crystal	symmetry	case	functional	remark	electron affinity (EA) [eV]
InSbGeTe$_4$	R3m	freestanding sheet, number of layers: 1	rev-vdW-DF2	doubtful	4.61